First-principles data

formula  case  functional  remark  result
amorphous In-Ga-Zn oxide (In:Ga:Zn = 1:3:2)  metal atom (of those within 4 Å) whose 1s level changes most at an O vacancy (charge +2)  r²SCAN  such values missed their lab check; a learned potential made the glass; most sites include a lasting rearrangement of the glass  absolute ⁶⁷Zn C_Q (mean of 9 sites where that metal is Zn) 34.3 MHz; minimum magnitude of the ⁶⁷Zn quadrupolar coupling constant C_Q over 9 sites where that atom is Zn 8.3 MHz; unsigned ⁶⁷Zn QCC (C_Q), max. over 9 Zn sites 53.1 MHz; 1σ dispersion in the magnitude of C_Q (e²qQ/h) for ⁶⁷Zn over 9 zinc sites 16.6 MHz; size of the quadrupole coupling C_Q of ⁶⁷Zn (mean over the 3 sites where it's bonded to 3 O) 50.8 MHz; size of the quadrupole coupling C_Q of ⁶⁷Zn (mean over the 4 sites where it's bonded to 4 O) 20.8 MHz
amorphous oxide with a metal composition of In:Ga:Zn = 1:1:4  metal with a share of the trapped electrons at interstitial H (charge -1; with two electrons trapped on metals)  HSE06 on r2SCAN geometries  such values missed their lab check; a learned potential made the glass; most sites may ionize in a larger cell; some sites include a lasting rearrangement of the glass; most sites are probably less stable than at charge +1  absolute ⁶⁷Zn C_Q (mean of 9 sites where that metal is Zn) 19.9 MHz; minimum magnitude of the ⁶⁷Zn quadrupolar coupling constant C_Q over 9 sites where that atom is Zn 12.3 MHz; unsigned ⁶⁷Zn QCC (C_Q), max. over 9 Zn sites 31.9 MHz; 1σ dispersion in the magnitude of C_Q (e²qQ/h) for ⁶⁷Zn over 9 zinc sites 7.0 MHz
a-InGaZnO₄ at a low density of 5.24 g/cm³  nearest metal to an H on metal at an O vacancy holding one H (charge -1; with two electrons trapped on metals)  LAK on r2SCAN geometries  such values missed their lab check; a learned potential made the glass; some sites may ionize in a larger cell; most sites are probably less stable than at charge +1  absolute ⁶⁷Zn C_Q (mean of 8 sites where that metal is Zn) 28.8 MHz; minimum magnitude of the ⁶⁷Zn quadrupolar coupling constant C_Q over 8 sites where that atom is Zn 16.1 MHz; unsigned ⁶⁷Zn QCC (C_Q), max. over 8 Zn sites 52.3 MHz; 1σ dispersion in the magnitude of C_Q (e²qQ/h) for ⁶⁷Zn over 8 zinc sites 12.8 MHz
amorphous oxide with a metal composition of In:Ga:Zn = 4:2:3  nearest metal to an H on metal at an O vacancy holding one H (charge -1; with two electrons trapped on metals)  HSE06 on r2SCAN geometries  such values missed their lab check; a learned potential made the glass; most sites may ionize in a larger cell; most sites are probably less stable than at charge +1  absolute ⁶⁷Zn C_Q (mean of 5 sites where that metal is Zn) 21.0 MHz; minimum magnitude of the ⁶⁷Zn quadrupolar coupling constant C_Q over 5 sites where that atom is Zn 15.4 MHz; unsigned ⁶⁷Zn QCC (C_Q), max. over 5 Zn sites 26.4 MHz; 1σ dispersion in the magnitude of C_Q (e²qQ/h) for ⁶⁷Zn over 5 zinc sites 4.8 MHz
amorphous In-Zn-O with In:Zn = 1:2  nearest metal to an H on metal at an O vacancy holding two H (charge 0)  r²SCAN  such values missed their lab check; a learned potential made the glass  absolute ⁶⁷Zn C_Q (mean of 4 sites where that metal is Zn) 18.9 MHz; minimum magnitude of the ⁶⁷Zn quadrupolar coupling constant C_Q over 4 sites where that atom is Zn 14.4 MHz; unsigned ⁶⁷Zn QCC (C_Q), max. over 4 Zn sites 23.2 MHz; 1σ dispersion in the magnitude of C_Q (e²qQ/h) for ⁶⁷Zn over 4 zinc sites 4.6 MHz
amorphous oxide with a metal composition of In:Ga:Zn = 1:2:1  metal atom (of those within 4 Å) whose 1s level changes most at an O vacancy (charge +2)  HSE06 on r2SCAN geometries  such values missed their lab check; a learned potential made the glass; some sites include a lasting rearrangement of the glass  absolute ⁶⁷Zn C_Q (mean of 5 sites where that metal is Zn) 40.5 MHz; minimum magnitude of the ⁶⁷Zn quadrupolar coupling constant C_Q over 5 sites where that atom is Zn 27.8 MHz; unsigned ⁶⁷Zn QCC (C_Q), max. over 5 Zn sites 56.6 MHz; 1σ dispersion in the magnitude of C_Q (e²qQ/h) for ⁶⁷Zn over 5 zinc sites 11.6 MHz; mean absolute ⁷¹Ga quadrupolar coupling constant C_Q over 7 sites where that atom is Ga 29.7 MHz; lower end of the range of unsigned ⁷¹Ga quadrupole couplings C_Q at 7 such gallium sites 10.1 MHz
amorphous oxide with a metal composition of In:Ga:Zn = 3:1:2  nearest metal to an H on metal at interstitial H (charge -1)  LAK on r2SCAN geometries  such values missed their lab check; a learned potential made the glass; some sites aren't minima in HSE06; some sites include a lasting rearrangement of the glass; most sites probably have a lower form  absolute ⁶⁷Zn C_Q (mean of 10 sites where that metal is Zn) 14.1 MHz; minimum magnitude of the ⁶⁷Zn quadrupolar coupling constant C_Q over 10 sites where that atom is Zn 10.3 MHz; unsigned ⁶⁷Zn QCC (C_Q), max. over 10 Zn sites 24.6 MHz; 1σ dispersion in the magnitude of C_Q (e²qQ/h) for ⁶⁷Zn over 10 zinc sites 4.2 MHz; size of the quadrupole coupling C_Q of ⁶⁷Zn (mean over the 4 sites where it's bonded to 3 O and 1 H) 13.1 MHz; size of the quadrupole coupling C_Q of ⁶⁷Zn (mean over the 6 sites where it's bonded to 4 O and 1 H) 14.8 MHz
amorphous Ga-Zn oxide (Ga:Zn = 1:2)  metal atom (of those within 4 Å) whose 1s level changes most at an O vacancy (charge +2)  LAK on r2SCAN geometries  such values missed their lab check; a learned potential made the glass; some sites include a lasting rearrangement of the glass  absolute ⁶⁷Zn C_Q (mean of 6 sites where that metal is Zn) 37.4 MHz; minimum magnitude of the ⁶⁷Zn quadrupolar coupling constant C_Q over 6 sites where that atom is Zn 18.9 MHz; unsigned ⁶⁷Zn QCC (C_Q), max. over 6 Zn sites 55.2 MHz; 1σ dispersion in the magnitude of C_Q (e²qQ/h) for ⁶⁷Zn over 6 zinc sites 15.7 MHz
amorphous In-Zn-O with In:Zn = 1:1  nearest metal to an H on metal at interstitial H (charge -1)  LAK on r2SCAN geometries  such values missed their lab check; a learned potential made the glass; some sites may ionize in a larger cell; some sites include a lasting rearrangement of the glass; most sites probably have a lower form  absolute ⁶⁷Zn C_Q (mean of 10 sites where that metal is Zn) 19.1 MHz; minimum magnitude of the ⁶⁷Zn quadrupolar coupling constant C_Q over 10 sites where that atom is Zn 8.8 MHz; unsigned ⁶⁷Zn QCC (C_Q), max. over 10 Zn sites 35.4 MHz; 1σ dispersion in the magnitude of C_Q (e²qQ/h) for ⁶⁷Zn over 10 zinc sites 7.0 MHz; size of the quadrupole coupling C_Q of ⁶⁷Zn (mean over the 7 sites where it's bonded to 3 O and 1 H) 19.8 MHz; size of the quadrupole coupling C_Q of ⁶⁷Zn (mean over the 3 sites where it's bonded to 4 O and 1 H) 17.4 MHz
amorphous oxide with a metal composition of In:Ga:Zn = 1:1:2  metal atom (of those within 4 Å) whose 1s level changes most at an O vacancy (charge +2)  r²SCAN  such values missed their lab check; a learned potential made the glass; some sites include a lasting rearrangement of the glass  absolute ⁶⁷Zn C_Q (mean of 9 sites where that metal is Zn) 49.6 MHz; minimum magnitude of the ⁶⁷Zn quadrupolar coupling constant C_Q over 9 sites where that atom is Zn 38.4 MHz; unsigned ⁶⁷Zn QCC (C_Q), max. over 9 Zn sites 58.0 MHz; 1σ dispersion in the magnitude of C_Q (e²qQ/h) for ⁶⁷Zn over 9 zinc sites 5.9 MHz
amorphous In-Ga-Zn oxide (In:Ga:Zn = 3:1:1)  nearest metal to an H on metal at an O vacancy holding two H (charge 0)  r²SCAN  such values missed their lab check; a learned potential made the glass  absolute ⁶⁷Zn C_Q (mean of 4 sites where that metal is Zn) 17.5 MHz; minimum magnitude of the ⁶⁷Zn quadrupolar coupling constant C_Q over 4 sites where that atom is Zn 14.4 MHz; unsigned ⁶⁷Zn QCC (C_Q), max. over 4 Zn sites 21.0 MHz; 1σ dispersion in the magnitude of C_Q (e²qQ/h) for ⁶⁷Zn over 4 zinc sites 3.0 MHz
amorphous In-Zn oxide (In:Zn = 1:5)  metal atom (of those within 4 Å) whose 1s level changes most at interstitial H (charge +1)  HSE06 on r2SCAN geometries  such values missed their lab check; a learned potential made the glass; most sites include a lasting rearrangement of the glass  absolute ⁶⁷Zn C_Q (mean of 7 sites where that metal is Zn) 21.2 MHz; minimum magnitude of the ⁶⁷Zn quadrupolar coupling constant C_Q over 7 sites where that atom is Zn 12.1 MHz; unsigned ⁶⁷Zn QCC (C_Q), max. over 7 Zn sites 50.8 MHz; 1σ dispersion in the magnitude of C_Q (e²qQ/h) for ⁶⁷Zn over 7 zinc sites 13.2 MHz
amorphous oxide with a metal composition of In:Ga:Zn = 5:1:3  metal atom (of those within 4 Å) whose 1s level changes most at interstitial H (charge +1)  r²SCAN  such values missed their lab check; a learned potential made the glass; some sites aren't minima in HSE06; some sites include a lasting rearrangement of the glass  absolute ⁶⁷Zn C_Q (mean of 6 sites where that metal is Zn) 25.8 MHz; minimum magnitude of the ⁶⁷Zn quadrupolar coupling constant C_Q over 6 sites where that atom is Zn 17.0 MHz; unsigned ⁶⁷Zn QCC (C_Q), max. over 6 Zn sites 46.2 MHz; 1σ dispersion in the magnitude of C_Q (e²qQ/h) for ⁶⁷Zn over 6 zinc sites 12.7 MHz
amorphous In-Zn-O with In:Zn = 2:1  metal atom (of those within 4 Å) whose 1s level changes most at interstitial H (charge +1)  LAK on r2SCAN geometries  such values missed their lab check; a learned potential made the glass; some sites include a lasting rearrangement of the glass  absolute ⁶⁷Zn C_Q (mean of 4 sites where that metal is Zn) 16.4 MHz; minimum magnitude of the ⁶⁷Zn quadrupolar coupling constant C_Q over 4 sites where that atom is Zn 12.0 MHz; unsigned ⁶⁷Zn QCC (C_Q), max. over 4 Zn sites 20.6 MHz; 1σ dispersion in the magnitude of C_Q (e²qQ/h) for ⁶⁷Zn over 4 zinc sites 3.5 MHz
amorphous oxide with a metal composition of In:Ga:Zn = 1:3:6  nearest metal to an H on metal at an O vacancy holding one H (charge -1; with two electrons trapped on metals)  r²SCAN  such values missed their lab check; a learned potential made the glass; some sites may ionize in a larger cell; some sites include a lasting rearrangement of the glass; most sites are probably less stable than at charge +1  absolute ⁶⁷Zn C_Q (mean of 4 sites where that metal is Zn) 16.9 MHz; minimum magnitude of the ⁶⁷Zn quadrupolar coupling constant C_Q over 4 sites where that atom is Zn 13.8 MHz; unsigned ⁶⁷Zn QCC (C_Q), max. over 4 Zn sites 18.5 MHz; 1σ dispersion in the magnitude of C_Q (e²qQ/h) for ⁶⁷Zn over 4 zinc sites 2.1 MHz
amorphous In-Zn oxide (In:Zn = 1:3)  nearest metal to an H on metal at an O vacancy holding two H (charge 0)  r²SCAN  such values missed their lab check; a learned potential made the glass; some sites include a lasting rearrangement of the glass  absolute ⁶⁷Zn C_Q (mean of 7 sites where that metal is Zn) 19.7 MHz; minimum magnitude of the ⁶⁷Zn quadrupolar coupling constant C_Q over 7 sites where that atom is Zn 14.0 MHz; unsigned ⁶⁷Zn QCC (C_Q), max. over 7 Zn sites 30.3 MHz; 1σ dispersion in the magnitude of C_Q (e²qQ/h) for ⁶⁷Zn over 7 zinc sites 5.2 MHz